r2SCAN run on wurtzite AlN (space group P63mc), Y-on-Al substitution next to a Si-on-Al substitution (Y_Al–Si_Al), charge +1, C1 symmetry, atom: the defect's Si, with 4 N as neighbours finished: on-site force constant (stiffest axis, with all other atoms held) = 35.6 eV/Å², on-site force constant (middle axis, with all other atoms held) = 32.2 eV/Å², on-site force constant (softest axis, with all other atoms held) = 28.8 eV/Å²
r2SCAN run on zinc-blende GaP (space group F-43m), N on P's site next to a vacancy of Ga, charge -3, C3v symmetry, atom: the defect's N, with 3 Ga as neighbours finished: on-site force constant (stiffest axis, with all other atoms held) = 19.6 eV/Å², on-site force constant (middle axis, with all other atoms held) = 19.6 eV/Å², on-site force constant (softest axis, with all other atoms held) = 3.59 eV/Å²
r2SCAN run on monoclinic HfO2, S-on-O substitution next to a N-on-O substitution (S_O–N_O), charge +1, at a 3-fold site of O, C1 symmetry, atom: the defect's S, with 1 N, 3 Hf and 6 O as neighbours finished: on-site force constant (stiffest axis, with all other atoms held) = 29.3 eV/Å², on-site force constant (middle axis, with all other atoms held) = 14.2 eV/Å², on-site force constant (softest axis, with all other atoms held) = 10.9 eV/Å²
r2SCAN run on bixbyite In2O3 (space group Ia-3), Si-on-In substitution next to a N-on-O substitution (Si_In–N_O), charge +4, C1 symmetry, atom: the defect's N, with 2 O and 1 Si as neighbours (remark: the defect has a further local mode, which wasn't calculated) finished: on-site force constant (stiffest axis, with all other atoms held) = 37.6 eV/Å², on-site force constant (middle axis, with all other atoms held) = 17.2 eV/Å², on-site force constant (softest axis, with all other atoms held) = 14.1 eV/Å²
r2SCAN run on hexagonal La2O3 (space group P-3m1), H in an interstitial position next to a Si-on-La substitution (H_i–Si_La), charge 0, Cs symmetry, atom: the defect's H, with 5 La and 7 O as neighbours finished: on-site force constant (stiffest axis, with all other atoms held) = 4.43 eV/Å², on-site force constant (middle axis, with all other atoms held) = 2.93 eV/Å², on-site force constant (softest axis, with all other atoms held) = 2.19 eV/Å², harmonic zero-point energy with H less that with D = 49 meV
r2SCAN run on diamond-cubic Ge (space group Fd-3m), O in an interstitial position next to Al at a substitutional site (O_i–Al_Ge), at the measured lattice, charge -1, Cs symmetry, atom: the defect's O, with 1 Al and 1 Ge as neighbours finished: on-site force constant (stiffest axis, with all other atoms held) = 44.2 eV/Å², on-site force constant (middle axis, with all other atoms held) = 6.98 eV/Å², on-site force constant (softest axis, with all other atoms held) = 0.97 eV/Å²
r2SCAN run on monoclinic Ga2O3, Sn-on-Ga substitution next to a Be-on-Ga substitution (Sn_Ga–Be_Ga), charge +1, at a 4-fold site of Ga and a 6-fold site of Ga, Cs symmetry, atom: the defect's Be, with 4 O as neighbours finished: on-site force constant (stiffest axis, with all other atoms held) = 16.3 eV/Å², on-site force constant (middle axis, with all other atoms held) = 12.9 eV/Å², on-site force constant (softest axis, with all other atoms held) = 4.11 eV/Å²